{"formula": "wurtzite AlN", "sg": "#186", "case": "Be_Al-Zr_Al pair, charge +1, spin 1/2, about C1 symmetry, nucleus: Al with 4 N at 1.87 to 1.90 Å, 1.89 Å from the atom with the most spin, the higher in isotropic coupling's size of 2 such", "xc": "hybrid DFT (HSE06)", "remark": "the isotropic part lacks core polarization", "aluminum-27 A-tensor principal value closest to zero [MHz]": -25.7, "²⁷Al principal hyperfine constant Aii (middle in magnitude) [MHz]": -28.5, "²⁷Al principal hyperfine constant Aii (largest in magnitude) [MHz]": -29.3}